Calculated properties

Crystal & System & Method & Remark & Solution energy (from the free gas, negative if bound) [eV] & Zero-point correction to the solution energy [eV] \\
\hline
normal-density amorphous SiO2 generated by bond switching & one Ar atom, at one cell's lowest site, centred 3.12 Å from the nearest atom of the undisturbed glass, closest contact Ar to O 3.16 Å & r2SCAN+rVV10 & not checked against measurements; the glass is a bond-switching model & -0.26 & 0.01 \\